DFT results

Calculations on Y<sub>6</sub>P<sub>3</sub>TeS<sub>2</sub> (space group C2/m, monoclinic) ([100]–[010] shear strain: +3.38%) with r²SCAN yield a density of states within about 0.4 eV of the Fermi level of 0.329 states/eV per atom, an energy relative to the unstrained cell of 4.931 meV/atom and a shear stress of 1.990 GPa.